First-principles data

| crystal | space group | method | result |
|---|---|---|---|
| RaBiO$_{3}$ | C2/m, no. 12 | r2SCAN | mean net atomic charge of Ra from Bader analysis 1.63 e; mean net atomic charge of Bi from Bader analysis 2.25 e; mean net atomic charge of O from Bader analysis -1.29 e |
| Mg$_{8}$In$_{2}$Bi | C2/m, no. 12 | r2SCAN | mean net atomic charge of Mg from Bader analysis 0.99 e; mean net atomic charge of In from Bader analysis -2.64 e; mean net atomic charge of Bi from Bader analysis -2.63 e |
| AcCdIO$_{6}$ | P312, no. 149 | r2SCAN | mean net atomic charge of Cd from Bader analysis 1.35 e; mean net atomic charge of Ac from Bader analysis 2.43 e; mean net atomic charge of I from Bader analysis 3.65 e; mean net atomic charge of O from Bader analysis -1.24 e |
| WPd$_{6}$Al | P4/mmm, no. 123 | r2SCAN | mean net atomic charge of W from Bader analysis 1.12 e; mean net atomic charge of Pd from Bader analysis -0.45 e; mean net atomic charge of Al from Bader analysis 1.60 e |
| Mn | R3c, no. 161 | r2SCAN | mean net atomic charge of Mn from Bader analysis 0.00 e |
| Tl$_{3}$In$_{3}$GeBr$_{8}$ | R$\bar{3}$m, no. 166 | r²SCAN+rVV10 | mean net atomic charge of Tl from Bader analysis 0.67 e; mean net atomic charge of In from Bader analysis 0.73 e; mean net atomic charge of Ge from Bader analysis 1.02 e; mean net atomic charge of Br from Bader analysis -0.65 e |
| Mg2FeO3 | P-1 | r²SCAN+U | mean net atomic charge of Mg from Bader analysis 1.75 e; mean net atomic charge of Fe from Bader analysis 1.40 e; mean net atomic charge of O from Bader analysis -1.63 e |
| KHg$_{2}$ScCl$_{8}$ | P$\bar{1}$, no. 2 | r²SCAN+rVV10 | mean net atomic charge of K from Bader analysis 0.87 e; mean net atomic charge of Hg from Bader analysis 0.94 e; mean net atomic charge of Sc from Bader analysis 2.02 e; mean net atomic charge of Cl from Bader analysis -0.59 e |